First-principles data

| Formula | Space group | Case | Functional | Remark | Result |
|---|---|---|---|---|---|
| GeSi₇O₁₆ | P3₁21 | - | DFT (r2SCAN) | signs depend on the cell's orientation | piezoelectric charge coefficient d11 2.8 pC/N; piezoelectric charge coefficient d14 -0.3 pC/N |
| BaMnB₂O₅ | P2₁/c | - | r2SCAN+U | without LO-TO splitting | highest phonon wavenumber at q = 0 (without LO–TO splitting) 1414 cm⁻¹ |
| Ca2SiS4 | Pnma | - | DFT (r2SCAN) | - | lattice dilation term of the bandgap temperature coefficient at 300 K -0.02 meV/K; lattice expansion contribution to the zero-point renormalization of the band gap -2 meV; lattice-expansion term of the band-gap renormalisation at 300 K -7 meV |
| CaHfS₃ | Pnma | - | DFT (r2SCAN) | - | average longitudinal optical (LO) phonon energy 37 meV |
| BaAg₂SnTeS₃ | P1 | - | r2SCAN and r2SCAN+rVV10 | - | n for E ∥ (θ = 80° from z, φ = −149° from x) 2.470; n for E ∥ (θ = 62° from z, φ = 116° from x) 2.636; n for E ∥ (θ = 30° from z, φ = −42° from x) 2.758 |
| spinel ZnMn₂O₄ | - | absolute temperature 300 K | r2SCAN+U | - | phonon frequency at which cumulative κ_lat reaches 50% of the total 73 cm⁻¹; phonon frequency at which cumulative κ_lat reaches 90% of the total 225 cm⁻¹ |
| Cu2Ga2Se3S | C2 | - | DFT (r2SCAN) | without LO-TO splitting | highest phonon wavenumber at q = 0 (without LO–TO splitting) 327 cm⁻¹ |
| Mg₂MnMoO₆ | P1 | - | r2SCAN+U | without LO-TO splitting | highest phonon wavenumber at q = 0 (without LO–TO splitting) 727 cm⁻¹ |
| MgGaAlTe₂Se₂ | P1 | - | r2SCAN and r2SCAN+rVV10 | - | max. EO coefficient rij 6.61 pm/V; largest product of the cubed refractive index and the Pockels coefficient 110 pm/V; highest n³r normalized by the relative permittivity in the field direction 12.2 pm/V |
| Dy₃NiAlS₇ | P6₃ | - | DFT (r2SCAN) | - | Dy root mean square displacement (1D RMSD) at 0 K 0.036 Å; Ni root mean square displacement (1D RMSD) at 0 K 0.046 Å; Al root mean square displacement (1D RMSD) at 0 K 0.050 Å; S root mean square displacement (1D RMSD) at 0 K 0.050 Å |
| Au₂SnF₈ | P1̄ | absolute temperature 300 K | r2SCAN+rVV10 | - | median speed of heat-carrying phonons along the highest-κ direction 1.3 km s⁻¹; median phonon scattering time for heat-carrying modes in the direction of best heat conduction 4.4 ps |
| Ba₂SrS₃ | P3̄m1 | - | r2SCAN+rVV10 | - | u_rms,∥c(Ba, 298 K) 0.098 Å; u_rms of Ba perpendicular to c at 298 K 0.096 Å; u_rms,∥c(Sr, 298 K) 0.095 Å; u_rms of Sr perpendicular to c at 298 K 0.098 Å; u_rms,∥c(S, 298 K) 0.101 Å; u_rms of S perpendicular to c at 298 K 0.101 Å |
| Ca4Cu3Zn2P5 | P63/mmc | - | DFT (r2SCAN) | - | shortest Cu–P bond length 2.32 Å; shortest Zn–P bond length 2.42 Å; shortest Ca–P bond length 2.93 Å |
| PtSe₂ | R3̄m | - | HSE06+SOC | - | intrinsic carrier density at 300 K 5e+15 cm^-3; intrinsic carrier density at 600 K 1.3e+18 cm^-3; intrinsic carrier density at 900 K 1.1e+19 cm^-3 |
| ThOs₄As₁₂ | Im3̄ | hole transport | HSE06+SOC | - | thermoelectric power at 300 K and a carrier density of 1e+18 cm⁻³ 360 uV/K; thermoelectric power at 300 K and a carrier density of 1e+19 cm⁻³ 174 uV/K; thermoelectric power at 300 K and a carrier density of 1e+20 cm⁻³ 60 uV/K |
| NH4VO2(SO4)·3H2O | P21 | electrons | HSE06+SOC | The electrons are so heavy that they may hop rather than move in bands, which the calculation assumes | thermoelectric power at 900 K and a carrier density of 1e+18 cm⁻³ -800 uV/K; thermoelectric power at 900 K and a carrier density of 1e+19 cm⁻³ -602 uV/K; thermoelectric power at 900 K and a carrier density of 1e+20 cm⁻³ -403 uV/K; thermoelectric power at 900 K and a carrier density of 1e+21 cm⁻³ -199 uV/K |